According to HSE06, a vacancy on the aluminum sublattice next to a sulfur-on-nitrogen substitution (VAl–SN) in AlN (charge -1, spin 1/2, about C1 symmetry, nucleus: Al with 3 N at 1.86 to 1.88 Å and 1 S at 2.23 Å, 5.16 Å from the atom with the most spin) (remark: rough, as it's sensitive to the k-mesh; the isotropic part lacks core polarization) has a ²⁷Al Fermi contact coupling A_iso of 3.14 MHz and a ²⁷Al dipolar hyperfine coupling b (A∥ = a_iso + 2b) of 1.53 MHz.

At the PBEsol on HSE06 geometries level, a chromium-on-germanium substitution (CrGe) in rutile GeO2 (P4_2/mnm) (charge -1, spin 3/2, about D2h symmetry, nucleus: O with 2 Ge at 1.84 Å and 1 Cr at 1.96 Å, 1.96 Å from the atom with the most spin, mean of 2 alike) shows an isotropic hyperfine parameter a for ¹⁷O of 4.67 MHz, an anisotropic ¹⁷O hyperfine coupling constant b (A∥ = a + 2b) of -1.13 MHz, a nuclear quadrupole coupling constant of ¹⁷O of 7.15 MHz and a ∫(ρ↑ − ρ↓) dV over the atom's Voronoi cell of 0.027 electrons.

At the r2SCAN level, a nitrogen-on-oxygen substitution next to a hafnium-on-lanthanum substitution (NO–HfLa) in hexagonal La2O3 (charge +3, at a 4-fold site of O, C1 symmetry, further mode above the host's phonon bands: the only one, largest on an O with 1 Hf, 3 La and 5 O as neighbours) shows a wave number within the harmonic approximation of 615 cm^-1.

According to PBEsol, the band of the antisymmetric Si-O stretch of O bonded to two Si (one mode per cell) at the reacting site before the step O-SiMe3* + Si2Cl6 → O-Si(SiCl3)Cl2* + SiMe3Cl (earlier: SiMe3(NMe2) binds at O-H and loses NMe2 as HNMe2; SiCl3 = trichlorosilyl) on α-cristobalite SiO2(101) with 4.9 single silanols per nm² (1.6 nm² cell) (remark: such values missed their lab check in r2SCAN+rVV10) has a wave number (harmonic) of 1056 cm^-1.

According to RPBE at r²SCAN's lattice, a hydrogen interstitial next to the carbon self-interstitial (H_i–C_i) in cubic diamond (C) (charge 0, Cs symmetry, local vibrational mode: the 2nd highest of 7, shared by the defect's C and H) has a wave number within the harmonic approximation of 1849 cm^-1.

At the PBEsol on HSE06 geometries level, Nb on Hf's site next to Sr on Hf's site in monoclinic HfO2 (P21/c) (charge 0, spin 1/2, about C1 symmetry, nucleus: Hf with 7 O at 2.03 to 2.28 Å, 3.89 Å from the atom with the most spin) (remark: this charge is never the stable one) shows a ∫(ρ↑ − ρ↓) dV over the atom's Voronoi cell of 0.007 electrons.

At the r2SCAN level, an iron-on-gallium substitution next to an aluminum-on-gallium substitution (FeGa–AlGa) in GaN (N↑ − N↓ equivalent to 5 μB at q = 0 and 4 μB at q = -1) (remark: one charge would lose its carrier to a band; such energies were too low in their lab check) shows an E_opt (vertical), electron photoionization to the conduction band from charge -1 of 0.38 eV and a vertical PL energy, valence band hole captured by the defect at q = -1 of 1.98 eV.

According to r²SCAN+rVV10//rev-vdW-DF2, the reaction Ir(cod)Cp(g) + 67/4 O2(g) → Ir(s) + 12 CO2(g) + CO(g) + 17/2 H2O(g) (cod: 1,5-cyclooctadiene) (remark: this method missed its lab check, putting depositions too far uphill) has a reaction energy without zero-point or thermal corrections of -68.30 eV, a Gibbs free energy of reaction at 200 °C and 1 bar partial pressure of each gas of -70.52 eV, a Gibbs free energy of reaction at 300 °C and 1 bar partial pressure of each gas of -71.05 eV and a Gibbs free energy of reaction at 400 °C and 1 bar partial pressure of each gas of -71.59 eV.

According to r²SCAN+rVV10, the ligand transfer F* + TiCl4 → Cl* + TiFCl3, which hands Cl to a top In atom (originally bonded to 3 O and 3 F) on F-terminated bixbyite In2O3(111) (3.4 F nm⁻²) (cell area 1.78 nm²) has a bond length of the newly formed Cl–In bond in the product state of 2.62 Å.

According to r²SCAN+rVV10, the etch step (*Ge)2(*GeH)Ge(CH3) + HF(g) → (*Ge)2GeF(CH3) + *GeH2 (HF breaking the Ge-Ge dimer bond) on Ge(100)-(2×1), with one H on each dimer atom (1.28 nm² cell) (remark: this method missed its lab check on barriers) has an Ea (from the adsorbed state) of 1.37 eV, an E(TS) − E(separated reactants) of 1.16 eV and an Ea,rev of 1.56 eV.

At the r2SCAN level, Sc at the Σ11 (332) symmetric tilt grain boundary about [1-10] in bcc Mo (one segregated atom for every 0.93 nm² of boundary) (remark: this method missed its lab check) shows an E_seg at the most favorable segregation site, relative to a substitutional site in bulk Mo (negative if bound) of -0.55 eV.

According to PBEsol ΔSCF on r²SCAN+rVV10 geometries, a C atom (bonded to 3 C and Ru, and to W of the surface) of intact adsorbed (2,4-dimethylpentadienyl)(ethylcyclopentadienyl)ruthenium on pristine W(110) (surface concentration Γ = 0.88 nm⁻²) (remark: not checked against measurements; partly dissociated, with a bond stretched by over 18%) has a core-level C 1s binding-energy shift (relative to C bonded to 3 C and Ru in gaseous Ru(EtCp)(dmpd), 1.43, 1.43, 1.50 and 2.15 Å from its heavy neighbours, after adding the adsorbate-free surface's work function) of -0.34 eV.

According to HISS + transition-state theory with a kT/h prefactor, an O vacancy near the interface of SiO2 on the polar faces of 4H-SiC (3.5 Å into the amorphous SiO2 from interface 1, the Si face, (0001), of 4H-SiC against SiO2, total charge 0, reaction: Si-Si + NH3 → Si-NH2 + H-Si) (remark: one path at one site in one model; the bonds that change differ from those named; more than one step, with one saddle converged; not checked against measurements) has a lg(kf/s⁻¹), ZPE-corrected, at 125 °C of -36.0, a lg(kf/s⁻¹), ZPE-corrected, at 400 °C of -15.8, a decadic logarithm of the ZPVE-corrected rate constant of the reverse reaction in s⁻¹ at 125 °C of -44.7 and a decadic logarithm of the ZPVE-corrected rate constant of the reverse reaction in s⁻¹ at 400 °C of -20.9.

According to DD-r²SCAN, a hydrogen interstitial next to tellurium on a lattice site (H_i–Te_Si) in Si (most favourable atomic arrangement for each defect charge) has a V_rel (q = +1, EF = VBM) of 16.3 Å3, a V_rel (q = +1, EF = CBM) of 13.5 Å3, a rate of change of the formation energy with equibiaxial tensile strain in (001), charge +1, Fermi level at the top of the valence band of -127 meV/%, a strain derivative of the defect formation energy for uniaxial stress along [110] (tensile strain positive), charge state +1, EF at the VBM, minimum over defect orientations of -71 meV/% and a maximum strain derivative of the defect formation energy over orientations, uniaxial tension along [110], charge state +1, Fermi level at the VBM of -48 meV/%.

According to HSE06, Ti on Si's site next to interstitial C in 4H-SiC (P63mc) (4H polytype, charge +1, spin 1/2, on the quasi-cubic site of Si, about Cs symmetry, nucleus: C with 3 Si at 1.84 to 1.86 Å and 1 Ti at 2.02 Å, 2.89 Å from the atom with the most spin) (remark: this charge is never the stable one) has an A_iso(¹³C) of 3.86 MHz, a dipolar part of the ¹³C hyperfine interaction, (A∥ − A_iso)/2 of 5.62 MHz, a ∫(ρ↑ − ρ↓) dV over the atom's Voronoi cell of 0.049 electrons, a PAW-sphere s spin population of the atom of 0.001 electrons and an integrated p spin density inside the atomic PAW sphere of 0.023 electrons.

According to r²SCAN ΔSCF on r²SCAN+rVV10 geometries, a surface Ti atom (bonded to 3 N, and to O and Ru of the adsorbate; 0.2 Å above the adsorbate-free surface's top heavy atom) beside reacted RuO4 (split into Ru (on Ti) and 4 × O (on Ti)) on bare TiN(111), ending in Ti (surface concentration Γ = 1.08 nm⁻²) (remark: its lab check passed, but had no case like this; other products may be lower) has a Ti 2p3/2 chemical shift referenced to the substrate's own Ti 2p3/2 line of -0.07 eV, a Ti 2p3/2 CLS in the initial-state approximation, relative to the substrate peak of -0.25 eV and a relaxation contribution to the Ti 2p3/2 chemical shift with respect to the substrate peak of 0.18 eV.

At the r2SCAN level, an In atom (bonded to 5 O and 1 H; to 5 O without the defect; 2.00 Å from the defect) at an O vacancy with one H 5.5 Å away (charge +1; as H on metal; the missing O was bonded to 1 In and 2 Ga; the metals nearest to the vacant site are Ga at 1.8 Å, Ga at 2.1 Å, In at 2.3 Å, Ga at 2.8 Å and Ga at 3.3 Å) in amorphous mixed oxide of indium, gallium and zinc in the atomic proportions 2:3:1 (remark: such values missed their lab check, which had only other elements; a learned potential made the glass) shows a ¹¹⁵In NMR quadrupolar coupling parameter C_Q of 84 MHz and an asymmetry ηQ of the quadrupole coupling tensor of 0.59.

According to optB86b-vdW on r²SCAN geometries, vacancy-mediated migration of gallium in AlRu (Pm-3m) (Al sublattice, paired with V_Al, rich limits at the elemental references or the onset of spontaneous vacancy formation, other compounds not considered) (remark: the same calculation in r2SCAN missed its lab check; a structure wasn't relaxed in its final electronic state; an upper bound; the vacancy wasn't relaxed in its final electronic state; diffusion in real samples may be far faster) has a diffusion activation energy at the equilibrium vacancy concentration under Ru-rich conditions of 5.34 eV and a diffusion activation energy at the equilibrium vacancy concentration under Al-rich conditions of 6.60 eV.

At the TASK on r²SCAN geometries level, heavily doped GaP (F-43m) with 1.56% substitution of P by C ([C] = 3.9×10²⁰ cm⁻³) (neutral dopants arranged periodically, fixed undoped r2SCAN cell, without spin-orbit interaction) (remark: not checked against measurements) shows a cell volume times rms matrix element of the dopant potential between valence states separated by 0.50 Å⁻¹ and lying 0.20 eV from the band edge of 15 eV Å³.

According to r²SCAN+rVV10, the ZrSSe/PtSe2 heterobilayer, ZrSSe top layer (Se-Zr-S from below) offset by 5/6 of the cell's long diagonal from AbC CaB stacking (in-plane positions lettered from the bottom up, anions as capitals, layers strained to match, AbC AbC corresponds to 1/3) (remark: not checked against measurements) has a bilayer energy minus that of the AbC AbC stacking sequence of 63.77 meV per unit cell, a vertical distance between the nearest atomic planes of adjacent layers of 3.490 Å and a change in electrostatic potential from the bottom vacuum to the top vacuum of -25.5 mV.

According to HSE06, an yttrium-on-aluminum substitution next to a calcium-on-aluminum substitution (YAl–CaAl) in alpha-Al2O3 (R-3c) (charge 0, spin 1/2, about C1 symmetry, nucleus: Al with 6 O at 1.81 to 1.98 Å, 1.96 Å from the atom with the most spin) (remark: the isotropic part lacks core polarization) has a principal ²⁷Al hyperfine coupling of smallest magnitude of -15.7 MHz, a principal ²⁷Al hyperfine coupling of second-largest magnitude of -16.7 MHz and a ²⁷Al principal hyperfine constant Aii (largest in magnitude) of -17.8 MHz.

At the BEEF-vdW on rev-vdW-DF2 geometries level, an ordered monolayer of the phosphonic acid C11H26NO3P (R-PO(OH)2 → RPO3H* + ½ H2, R = 11-aminoundecyl) on bare Rh(111) (4.02 molecules per nm², 1 per cell) (remark: not checked against measurements) shows a per-molecule reaction energy ΔEr (from the uncoated surface and gaseous reactant, ΔEr < 0 favorable) of -1.60 eV and a work function Φ of the uncoated substrate of 5.37 eV.

At the HSE06 level, an antimony interstitial (Sb_i) in MgO (in the lowest-lying minimum on its diffusion path) (remark: not checked against measurements) shows a lowest principal value of the defect elastic dipole, q = -1, Fermi energy at the valence-band maximum (expansion positive) of 48.3 eV, a middle eigenvalue of the elastic dipole tensor, charge state -1, EF at the valence band maximum (positive for lattice expansion) of 58.5 eV and an elastic dipole tensor, max. principal value (q = -1, EF at VBM, > 0 for expansion) of 58.5 eV.

According to ωB97M-V/SMD//B3LYP-D4, Si–Si bond cleavage by water in the Si cluster model SiH(SiH3)2-SiH3 in the aqueous phase (pure water, 4 explicit water molecules added, direct reaction, no adduct formed) (remark: this method missed its lab check) has a free energy of the pre-reaction complex with respect to the isolated reactants at 25 °C of 25.2 kJ mol⁻¹, a TS Gibbs energy relative to the separated reactants at 25 °C (Si-O formation, Si-Si rupture, H transfer) of 147.0 kJ mol⁻¹ and a relative Gibbs energy of the post-reaction complex (25 °C, separated reactants as zero) of -30.8 kJ mol⁻¹.

According to rev-vdW-DF2, the reaction Ru(dmbd)(CO)3* → Ru(dmbd)(CO)2* + CO* on Ru(10-15) precovered with 1.2 dmbd per nm² (1.69 nm² cell, dmbd: 2,3-dimethylbutadiene) (remark: this method missed its lab check on clean surfaces' barriers; the clean surface was searched harder than the layer; only an estimate, as no saddle converged; it binds differently on the clean surface) has a TS energy shift, covered minus clean surface, gas-referenced of 0.86 eV.

According to r2SCAN, an In atom (neighbours O at 2.11, 2.15, 2.21 and 2.32 Å; H at 1.80 Å; nearest metal Zn at 3.01 Å; 1.8 Å from the defect) at an O vacancy holding two H (charge 0; as two H on metals; the missing O was bonded to 1 In and 3 Zn; nearest metals Zn at 1.9 Å, Zn at 2.0 Å, In at 2.1 Å, Zn at 2.7 Å and Zn at 2.9 Å) in a-In-Zn-O (cation ratio In:Zn = 1:2) (remark: not checked against measurements; a learned potential made the glass; with the core hole its sign may differ) has an In 1s binding energy shift in the initial-state approximation, relative to the In mean in the pristine film of 0.28 eV and an initial-state In 1s core-level binding energy shift relative to the same atom in the defect-free structure of -0.21 eV.

At the ωB97M-V/C-PCM//B3LYP-D4 level, In-N bond breaking by acid hydrolysis (H3O⁺, aqueous) in the InCl2(H2O)-NHIn(OH)2(H2O) cluster model of InN (3 additional explicit water molecules, 1 M etchant, hydrolysis) (remark: this method missed its lab check; the metal has fewer neighbors than in many solids, so may react far more easily than its film; the metal may hold too few waters; ωB97M-V's barriers on metals are below measured ones; forms with a further bridge, which can be much lower, were left out) shows a Gibbs free energy barrier at 25 °C (largest rise from the reactants or any preceding minimum) of 74.8 kJ mol⁻¹ and a log10 k (Eyring, per bond, k in s⁻¹, 25 °C, 1 M etchant) of -0.3.

According to r2SCAN, an O atom (bonded to 3 Ga; 2.55 Å from the defect) at an O vacancy holding one H (charge -1; as H on metal; the missing O was bonded to 3 Ga; nearest metals Ga at 1.8 Å, Ga at 1.8 Å, Ga at 2.5 Å, Ga at 3.4 Å and Ga at 3.7 Å) in a-Ga-Zn-O (cation ratio Ga:Zn = 5:1) (remark: not checked against measurements; a learned potential made the glass; metals trap two of the electrons; without the cell's charged background, about 0.2 eV higher per unit of positive charge; with the core hole its sign may differ) has an O 1s binding energy shift in the initial-state approximation, relative to the O mean in the pristine film of -0.22 eV and an initial-state O 1s core-level binding energy shift relative to the same atom in the defect-free structure of 0.01 eV.

At the dielectric-dependent r²SCAN hybrid on r²SCAN geometries level, substitutional Te on the Sb site at the Ga-core 90° Shockley partial in GaSb (F-43m) (Burgers vector 1/6⟨112⟩, line along ⟨110⟩, glide plane (111), core structure: glide set, with the double-period reconstruction, one defect per 17.3 Å of line) (remark: the same calculation in r2SCAN missed its lab check in Si; includes the potential of a charged line, which depends on the cell; an electronic state is unsure) shows a dislocation binding energy of the defect with charge +1, positive if attractive of 0.47 eV.

According to HSE06 on r²SCAN geometries, a Ga atom (with a share of the trapped electrons; neighbours O at 1.86, 1.95 and 1.97 Å; nearest metal In at 2.62 Å; 1.04 Å from the defect) at an O vacancy (charge 0; the missing O was bonded to 2 In and 2 Ga; nearest metals Ga at 1.0 Å, Ga at 2.2 Å, In at 2.2 Å, In at 2.8 Å and Ga at 3.2 Å) in a-In-Ga-O (cation ratio In:Ga = 1:5) (remark: such values missed their lab check; a learned potential made the glass) has a nuclear quadrupole coupling constant C_Q of ⁷¹Ga of -18.8 MHz and an asymmetry ηQ of the quadrupole coupling tensor of 0.88.

According to ωB97X-D3(BJ), the transition state for the gas-phase protolysis reaction SiH2I2 + (CH3)2NNH2 → SiHI2NHN(CH3)2 + H2 (via the spin-singlet route) has a hydrogen–hydrogen separation in the developing bond of 1.09 Å and a Mayer bond order of the forming H-H bond of 0.41.

At the PBEsol on r²SCAN+rVV10 geometries level, an isolated slab with 6 metal-atom layers built from bulk P21/c ZrO2 in the (-111) orientation (bare, doped with 1 La for Zr and 1 F for O per 44 Å² cell, dopants in the middle layers) (remark: not checked against measurements) shows a La doping energy relative to hexagonal La2O3 and HF as reactants and monoclinic ZrO2 and H2O as products of 0.039 eV per La and a magnitude of the dopant-induced change in the vacuum potential step across the slab of 0.34 eV.